1. rutile TiO2, (001) film at +3% biaxial strain, space group I-4: r²SCAN+rVV10 (remark: not checked against measurements) mean bond length of Ti 1.953 Å, shortest bond of Ti 1.870 Å, effective coordination number of Ti 5.6, largest displacement of Ti from its ideal site 0.15 Å, largest displacement of O from its ideal site 0.02 Å